DFT results

[optB88-vdW//r²SCAN+rVV10] a-Si3N4 with 4.3 NH2/nm² and 4.3 NH/nm², reaction N-H* + Ru(EtCp)2 → N-Ru(EtCp)* + EtCpH (Ru(EtCp)2 = bis(ethylcyclopentadienyl)ruthenium) at a full inhibitor layer of pivalic acid (bound by tBuCOOH + NH2* → C5H9O2* + NH3; 3.4 per nm²), less one molecule per cell,, 1.16 nm² cell (remark: not checked against measurements; a higher saddle may lie on the way; its edge-sharing tetrahedra may be unusually reactive; one patch of a glass that a learned potential made; the slab has a lower form): transition-state energy (relative to the separated reactants) = 3.01 eV, activation barrier (from the adsorbed state) = 4.12 eV, shift of the transition-state energy by the inhibitor (inhibited less uninhibited surface, each at its best site) = 1.71 eV
[optB88-vdW//r²SCAN+rVV10] bare copper(111), reaction Zr(NMe2)4 → Zr(NMe2)3* + NMe2* (Zr(NMe2)4 = tetrakis(dimethylamido)zirconium) at a full inhibitor layer of acetylacetone (enol) (bound by Hacac → C5H7O2* + ½ H2; 2.7 per nm²), less one molecule per cell,, 1.48 nm² cell (remark: not checked against measurements; the inhibitors move aside, over an unknown barrier): transition-state energy (relative to the separated reactants) = -0.47 eV, activation barrier (from the adsorbed state) = 0.50 eV, shift of the transition-state energy by the inhibitor (inhibited less uninhibited surface, each at its best site) = 0.61 eV, reaction energy (from the separated reactants to the adsorbed products) = -0.65 eV